Formula	Space group	Theory	Remark	Energy of mixing from CdSnAs2 and CdGeAs2 in the I-42d structure [meV/atom]
Cd₂SnGeAs₄	C2	DFT-HSE06	doubtful: it includes the strain energy of another functional's geometry	2.747